Calculated properties

P-6m2 LiPd(10-10)/P-6m2 WN(10-10) interface
functional: r2SCAN+rVV10
remark: the work of separation and contact potential missed their lab checks
work of separation: 1.68 J/m²
contact potential: -1.97 eV

P-43m Cu3NbS4(110)/R-3m KLaS2(0001) interface
functional: r2SCAN+rVV10
work of separation: 0.80 J/m²
interface dipole: 4.85 eV

C2/m Ni3Sn4(100)/P63mc GaN(10-10) interface
functional: r2SCAN+rVV10
remark: this method failed a lab check: work of separation
work of separation: 1.82 J/m²

P3121 GaPO4(10-10)/P63/mmc BaNiO3(10-10) interface
functional: r2SCAN+rVV10
work of separation: 0.82 J/m²
interface dipole: 2.32 eV

Ga(010) on top of α-silicon nitride-type Si3N4(10−10)
functional: r2SCAN+rVV10
remark: this method failed its lab check
work of separation: 1.75 J/m²

F-43m BeS(110)/Fd-3m Si(111) interface
functional: r2SCAN+rVV10
work of separation: 0.89 J/m²
interface dipole: -0.25 eV

I4/mmm MoSi2(001) on I41md NbP(001)
functional: r2SCAN+rVV10
remark: the work of separation and contact potential missed their lab checks
work of separation: 3.63 J/m²
contact potential: 0.05 eV

Pmmn RuB2(110)/I4mm Pb2ZrTiO6(100) [perovskite (110)] interface
functional: r2SCAN+rVV10
remark: this method failed a lab check: work of separation
work of separation: 1.82 J/m²

P3121 GeO2(10-11) on P21/c La2SiO5(100)
functional: r2SCAN+rVV10
work of separation: 1.16 J/m²
interface dipole: 1.67 eV

Aea2 Si2CN4(100) on Fd-3m C(110)
functional: r2SCAN+rVV10
work of separation: 1.93 J/m²
interface dipole: -0.20 eV

Pbcn Mo2C(010)/Pnma GeSe(100) interface
functional: r2SCAN+rVV10
remark: this method failed a lab check: work of separation
work of separation: 2.13 J/m²

Pbcn Mo2C(010)/I-42d MgGeAs2(101) interface
functional: r2SCAN+rVV10
remark: this method failed a lab check: work of separation
work of separation: 2.28 J/m²

Fd-3m La2Sn2O7(100)/I4/mcm Ba3SiO5(001) interface
functional: r2SCAN+rVV10
work of separation: 2.18 J/m²
shortest distance across: 1.99 Å
interface dipole: 3.44 eV

Cmcm ZrSi2(010)/F-43m SiGe(110) interface
functional: r2SCAN+rVV10
remark: this method failed a lab check: work of separation
work of separation: 2.32 J/m²

Pm-3m NbIr3(111)/Cmc21 Si2N2O(100) interface
functional: r2SCAN+rVV10
remark: this method failed a lab check: work of separation
work of separation: 2.85 J/m²

Sn(100) on top of graphite-type C(0001)
functional: r2SCAN+rVV10
remark: this method failed its lab check
work of separation: 0.41 J/m²
work of adhesion (at most twice the metal's surface energy): 0.41 J/m²
expt.: Sn on C (diamond): work of adhesion 0.066 J/m² (single crystal, (111) face, 1373 K, liquid metal, face roughness Ra 0.051 um, contact angle)

I41md TaP(001) on P213 RhSi(100)
functional: r2SCAN+rVV10
remark: the work of separation and contact potential missed their lab checks
work of separation: 2.99 J/m²
contact potential: -0.15 eV

I41md NbAs(001)/C2/m CuAl(11-2) interface
functional: r2SCAN+rVV10
remark: the work of separation and contact potential missed their lab checks
work of separation: 1.59 J/m²
contact potential: 0.11 eV

I41md NbAs(001) on I4/mmm NbPd3(001)
functional: r2SCAN+rVV10
remark: the work of separation and contact potential missed their lab checks
work of separation: 2.93 J/m²
contact potential: -0.35 eV

C2/c Cu6Sn5(110) on P6/mmm YB2(10-11)
functional: r2SCAN+rVV10
remark: the work of separation and contact potential missed their lab checks
work of separation: 2.14 J/m²
contact potential: 1.13 eV

I-42d SiO2(100)/R-3m RbSmS2(10-14) interface
functional: r2SCAN+rVV10
work of separation: 0.47 J/m²

I41md TaP(001)/P-4m2 InGaP2(100) [zincblende (110)] interface
functional: r2SCAN+rVV10
remark: this method failed a lab check: work of separation
work of separation: 1.43 J/m²

R-3m RbDyO2(10-14)/I-42d SiO2(110) interface
functional: r2SCAN+rVV10
work of separation: 1.22 J/m²
interface dipole: -1.74 eV

P21212 Pd7Se4(010)/Fm-3m GeTe(110) interface
functional: r2SCAN+rVV10
remark: this method failed a lab check: work of separation
work of separation: 1.37 J/m²

C2/m CuAl(001) on P63/mmc CuS(0001)
functional: r2SCAN+rVV10
work of separation: 1.57 J/m²
shortest distance across: 2.35 Å
contact potential: -1.64 eV

F-43m AlP(100)/I-4 ZnGa2Se4(100) interface
functional: r2SCAN+rVV10
work of separation: 2.17 J/m²

I4/mcm W5Si3(110) on P3221 SiO2(01-11)
functional: r2SCAN+rVV10
remark: this method failed a lab check: work of separation
work of separation: 1.74 J/m²

Nb(110) on LaGaO3(010) (orthorhombic perovskite structure)
functional: r2SCAN+rVV10
remark: the interface didn't stay intact; this method failed its lab check
work of separation: 2.74 J/m²
work of adhesion (at most twice the metal's surface energy): 2.74 J/m²
contact angle: 84 degrees

R-3m YOF(0001) on Fd-3m Si(111)
functional: r2SCAN+rVV10
work of separation: 0.39 J/m²
interface dipole: 0.12 eV

Cmcm NbB(001)/P3121 GaPO4(0001) interface
functional: r2SCAN+rVV10
remark: this method failed a lab check: work of separation
work of separation: 2.33 J/m²

NiAl(110) on top of rutile-type TiO2(110)
functional: r2SCAN+rVV10
remark: this method failed its lab check
work of separation: 0.87 J/m²
work of adhesion (at most twice the metal's surface energy): 0.87 J/m²
contact angle: 123 degrees

W(110) on top of α-cristobalite-type SiO2(111)
functional: r2SCAN+rVV10
remark: this method failed a lab check: a work of adhesion's change between two substrates
work of separation: 0.54 J/m²
work of adhesion (at most twice the metal's surface energy): 0.54 J/m²
contact angle: 149 degrees